Simulation summary

r2SCAN meta-GGA run on MnRu in Pm-3m, (111) slab, top layer a half layer of Ru, then Mn finished: site-projected magnetic moment of the outermost Mn atoms = 3.94 Bohr magnetons
r2SCAN+U run on NiSeO4 in Cmcm, (110) surface, ending in O over Se and 2 O finished: site-projected magnetic moment of the outermost Ni atoms = 1.67 Bohr magnetons
r2SCAN meta-GGA run on Sr2Pb2EuCu3O8 in P4/mmm, (001) slab, top layer a half layer of Cu, then PbO finished: site-projected magnetic moment of the outermost Cu atoms = 0.00 Bohr magnetons, site-projected magnetic moment of the outermost Eu atoms = 6.06 Bohr magnetons
r2SCAN meta-GGA run on L10 CoNi, (100) slab, top layer a half layer of Co, then Ni finished: site-projected magnetic moment of the outermost Co atoms = 2.05 Bohr magnetons, site-projected magnetic moment of the outermost Ni atoms = 0.87 Bohr magnetons
r2SCAN meta-GGA run on MnPd5 in P-62m, (10-10) slab, top layer 2 Pd, then MnPd finished: site-projected magnetic moment of the outermost Mn atoms = 4.23 Bohr magnetons
r2SCAN+U run on CaTi2O4 in Cmcm, (100) slab, top layer CaTi2O4, then CaTi2O4 finished: site-projected magnetic moment of the outermost Ti atoms = 0.54 Bohr magnetons
r2SCAN meta-GGA run on Hägg carbide (Fe5C2), (100) slab, top layer a half layer of Fe, then Fe and C finished: site-projected magnetic moment of the outermost Fe atoms = 2.46 Bohr magnetons
r2SCAN+rVV10 run on VO3 in C2/m, (001) slab, top layer a half layer of O, then a half layer of O and 2 O finished: site-projected magnetic moment of the outermost O atoms = 0.58 Bohr magnetons
r2SCAN meta-GGA run on Sc6Sn2O in Fm-3m, (110) slab, top layer a half layer of Sc, then Sc2Sn2O finished: site-projected magnetic moment of the outermost Sc atoms = 0.53 Bohr magnetons
r2SCAN meta-GGA run on Ti4InN in Cmcm, (010) slab, top layer 2 Ti, then TiInN finished: site-projected magnetic moment of the outermost Ti atoms = 0.74 Bohr magnetons
r2SCAN meta-GGA run on Ca2CuF8 in C2/m, (010) slab, top layer 2 F, then Ca2CuF4 finished: site-projected magnetic moment of the outermost Cu atoms = 0.56 Bohr magnetons
r2SCAN+U run on Mn2Sn3O8 in C2/m, (31-1) slab, top layer O, then SnO2 finished: site-projected magnetic moment of the outermost Mn atoms = 4.11 Bohr magnetons
r2SCAN meta-GGA run on Na2CuF4 in P21/c, (11-1) slab, top layer NaF, then F, F, NaF and 2 Cu finished: site-projected magnetic moment of the outermost Cu atoms = 0.75 Bohr magnetons
r2SCAN+U run on CaMnTeO6 in P312, (11-21) slab, top layer a half layer of O, then a half layer of CaO2, a half layer of O and MnTe finished: site-projected magnetic moment of the outermost Mn atoms = 2.35 Bohr magnetons
r2SCAN meta-GGA run on Ni2In-type MnNiGe, (10-10) slab, top layer a half layer of Mn, then NiGe finished: site-projected magnetic moment of the outermost Mn atoms = 3.96 Bohr magnetons
r2SCAN+U run on AgCrF4 in P21/c, (100) surface, ending in half a plane of Ag over F finished: site-projected magnetic moment of the outermost Cr atoms = 2.38 Bohr magnetons
r2SCAN+rVV10 run on Cu(IO3)2 in P21/m, (103) slab, top layer I, then IO3 (out of Cu2I2O6), 2 O, I, O (out of 3 O), Cu2IO3 (out of Cu2I2O6), 2 O, O and I finished: site-projected magnetic moment of the outermost Cu atoms = 0.66 Bohr magnetons
r2SCAN meta-GGA run on SrCo2GeN in Cmcm, (112) surface, ending in Co over Ge finished: site-projected magnetic moment of the outermost Co atoms = 1.19 Bohr magnetons
r2SCAN meta-GGA run on Gd3Sn7 in Cmmm, (110) slab, top layer a half layer of Sn, then Sn and Gd finished: site-projected magnetic moment of the outermost Gd atoms = 7.19 Bohr magnetons
r2SCAN+U run on BaLa2NiO5 in Immm, (100) slab, top layer BaLa2NiO5, then BaLa2NiO5 finished: site-projected magnetic moment of the outermost Ni atoms = 1.58 Bohr magnetons
r2SCAN+U run on CaCo2F6 in P-31m, (11-20) surface, ending in 2 F over F finished: site-projected magnetic moment of the outermost Co atoms = 2.57 Bohr magnetons
r2SCAN meta-GGA run on CeAuGe in P63mc, (10-10) surface, ending in half a plane of Ce over AuGe finished: site-projected magnetic moment of the outermost Ce atoms = 1.04 Bohr magnetons
r2SCAN meta-GGA run on KCuAlF6 in Pnma, (101) surface, ending in F over Cu and K finished: site-projected magnetic moment of the outermost Cu atoms = 0.72 Bohr magnetons
r2SCAN+U run on bonaccordite (Ni2FeO2(BO3)), (111) slab, top layer FeO (out of FeO2B), then O, OB (out of FeO2B) and Ni2O4 finished: site-projected magnetic moment of the outermost Fe atoms = 3.57 Bohr magnetons, site-projected magnetic moment of the outermost Ni atoms = 1.59 Bohr magnetons
r2SCAN meta-GGA run on Cu3MnS4 in I-42m, (001) surface, ending in half a plane of Cu over 2 S finished: site-projected magnetic moment of the outermost Mn atoms = 2.90 Bohr magnetons
r2SCAN+U run on PbCrO(BO3) in Pnma, (101) slab, top layer B, then Pb finished: site-projected magnetic moment of the outermost Cr atoms = 2.41 Bohr magnetons
r2SCAN meta-GGA run on WMn2B4 in Immm, (001) slab, top layer Mn, then B finished: site-projected magnetic moment of the outermost Mn atoms = 3.17 Bohr magnetons
r2SCAN meta-GGA run on Ba2CuF6 in Cmce, (311) slab, top layer F, then 2 F finished: site-projected magnetic moment of the outermost Cu atoms = 0.76 Bohr magnetons
r2SCAN meta-GGA run on CoRhAs in Pnma, (001) surface, ending in Rh over As finished: site-projected magnetic moment of the outermost Co atoms = 1.62 Bohr magnetons
r2SCAN+U run on mullite-type Bi2Fe2Ga2O9, (100) slab, top layer Bi, then GaO finished: site-projected magnetic moment of the outermost Fe atoms = 3.82 Bohr magnetons
r2SCAN meta-GGA run on SmMn2Si2 in I4/mmm, (101) slab, top layer a half layer of Sm, then Mn (remark: 4f moments left out) finished: site-projected magnetic moment of the outermost Mn atoms = 3.65 Bohr magnetons
r2SCAN meta-GGA run on Ni3Te2Se4 in C2/m, (100) surface, ending in Te over Ni finished: site-projected magnetic moment of the outermost Ni atoms = 0.05 Bohr magnetons